Calculated properties

Within r2SCAN meta-GGA, Ce$_{2}$IrPt$_{4}$Si$_{3}$ (space group Ibam) is found to have an enthalpy of formation of -1.15 eV atom⁻¹. Within r²SCAN linear response, BaFe$_{4}$O$_{7}$ (space group P$\bar{3}$1c) is found to have a magnon band width W$_{mag}$ (linear-response method) of 177 meV, a linear-response Curie–Weiss temperature Θ$_{CW}$ of -1257 K and a magnon velocity from linear response of 41.3 km s⁻¹. C11b NbSi$_{2}$ was studied in r2SCAN meta-GGA, where its magnetic moment equals 0.00 μB/atom. Na5GaO4 (space group P-4m2) was studied in r2SCAN meta-GGA, where its computed minimum vertical gap between the valence and conduction bands equals 2.88 eV. Within r2SCAN meta-GGA, LaF4 (space group P-6) is found to have an average volume per atom of 14.1 Å³/atom. RbWF$_{6}$ (space group P4$_{2}$/mcm) was studied in DFT (PBE), where its largest atom-resolved magnetic moment equals 0.43 μB, its saturation magnetic polarisation J$_{s}$ equals 0.00 T and its energy advantage of parallel spin alignment over the best alternative arrangement equals 0.0 meV per magnetic atom. Within r2SCAN meta-GGA, K$_{2}$LiBO$_{3}$ (space group C2/m) is found to have a crystallographic density D$_{x}$ of 2.10 g/cc, a ΔE vs. competing phases of 82 meV atom⁻¹ and a cohesive energy (E$_{coh}$) of 4.72 eV atom⁻¹. Experiment gives K2LiBO3 (C2) a density of 2.5 g/cm³ (single crystal, calculated from the measured cell, X-ray diffraction). Within r2SCAN meta-GGA, Pu$_{3}$Ga$_{4}$Al$_{5}$ (space group P4/mmm) is found to have an average volume per atom of 19.3 Å³/atom.